First-principles data

| Formula | Symmetry | System | Method | Remark | Result |
|---|---|---|---|---|---|
| Nb₃WC₄ | Pm3̄m, No. 221 | neutral W antisite on the Nb site, 32-atom cell, from the pure elements | DFT (PBEsol) | - | formation energy E_f 1.67 eV |
| t-hafnium dioxide (100) surface | - | 3.6 Å film | MS2 | doubtful: it includes the strain energy of another functional's geometry | surface formation energy 1.03 J/m2 |
| γ-SnF2 | P41212 | (001) surface, 8.2 Å film | DFT (PBEsol) | - | average nearest-neighbour interatomic distance 2.074 Å; slab thickness between the outermost nuclei 7.001 Å; minimum distance between any two atoms 2.071 Å |
| gold | - | substitutional Cu dopant, 1 in 27 | MS2 | doubtful: it includes the strain energy of another functional's geometry | substitution energy E_sub -0.02 eV |
| Ge₃Si | P3m1, No. 156 | - | PET-MAD-S 1.6 (machine-learned potential) | - | volume 22.1 Å³/atom |
| FeS | P4/nmm | sheet, 5 layers | PBE+D3(BJ) | doubtful | work function 4.82 eV |
| WMo₂ (100) surface | Fmmm, No. 69 | 7.8 Å film | DFT (PBEsol) | - | work function 4.18 eV |
| SnSi₃ (112̄0) surface | R3m, No. 160 | 8.1 Å film, hydrogen-capped | DFT (PBE) | - | valence band maximum below the vacuum level 4.67 eV |
| Al₄GeO₈ (001) surface | C2/m, No. 12 | 15.2 Å film | DFT (r2SCAN) | - | surface formation energy 1.74 J/m2 |
| W2MoS6 | - | neutral W vacancy (site 2 of 2) in a sheet, 27-atom cell | DFT (PBE) | doubtful: the moment doesn't fit the electron count, so bands are partly filled on this k-mesh | total spin magnetic moment of the cell 0.896 μ_B; largest local spin magnetic moment μ_spin 0.098 μ_B |
| Ga₂Al₂N₃P (112̄0) surface | P3m1, No. 156 | 6.6 Å film | DFT-LDA | doubtful: it includes the strain energy of another functional's geometry | surface formation energy 1.09 J/m2 |
| YNbO4 | P2/c | (001) surface, 10.6 Å film | DFT (r2SCAN) | - | E_vac − E_CBM 3.69 eV |